First-principles data

HfZrGe2O8 (I-4), +1.5% biaxial strain in the (001) plane, other dimensions held / SevenNet-0 (machine-learned potential) / E_strain: 7.652 meV/atom / average in-plane stress (tensile positive): 7.382 GPa
Ti3V2N5 (R-3m), +1% uniaxial strain along [0001] / PET-OMAD-S (machine-learned potential) / E_strain: 0.788 meV/atom / uniaxial stress (+ tensile, − compressive): 2.857 GPa
Sn2SeTe (P4/mmm), +2.25% biaxial strain in the (100) plane, other dimensions held / r²SCAN / E_strain: 9.832 meV/atom / average in-plane stress (tensile positive): 2.212 GPa
Pd1 Pt1 Si1 (F-43m, cubic), under biaxial strain of +3% in the (001) plane, other dimensions fixed / BLYP (remark: doubtful) / E_strain: 25.18 meV/atom